Simulation summary

HSE06 hybrid DFT predicts that C on Al's site next to interstitial O in α-Al2O3 [R-3c] (charge +2, spin 1/2, about C1 symmetry, nucleus: O with 1 O at 1.40 Å and 3 Al at 1.93 to 2.09 Å, 3.22 Å from the atom with the most spin) has a net p spin on the atom (in its PAW sphere) of 0.023 electrons.
rev-vdW-DF2//r2SCAN+rVV10 gives the reaction CH3(g) + H* → CH4(g) (abstraction by a radical) at a surface C atom on H-covered diamond(111) (0.88 nm² cell) (remark: r2SCAN+rVV10 missed its lab check on barriers) an activation barrier (from the adsorbed state) of 0.23 eV, a transition-state energy (relative to the separated reactants) of 0.11 eV, a reverse barrier (from the adsorbed products) of 0.59 eV and an overall barrier (largest rise from any state to a later one, desorption included) of 0.23 eV.
r2SCAN meta-GGA predicts that Cu [Fm-3m] (under a constant hydrostatic pressure of 8 GPa, in tension along [100], other stresses relaxed, stress and strain counted from the hydrostatic state) (remark: past the first instability in r2SCAN) has a transverse strain (along [010], at 40% tensile strain) of -7.0 %, a transverse strain (along [010], at 42.5% tensile strain) of -7.1 %, a transverse strain (along [010], at 45% tensile strain) of -7.2 % and a transverse strain (along [010], at 47.5% tensile strain) of -7.4 %.
RPBE on rescaled rev-vdW-DF2 geometries predicts that I in place of one Si atom 3.5 Å below the Ni-terminated δ-Ni2Si(100) surface (axes b < a < c, I relaxes off the site) (remark: the same calculation in rev-vdW-DF2 missed its lab check on pure metals; the clean slab may be magnetic; a host atom moved far off its site) has a substitution energy (I taken from gaseous HI minus ½ H2, Si returned to solid Si) of 4.03 eV.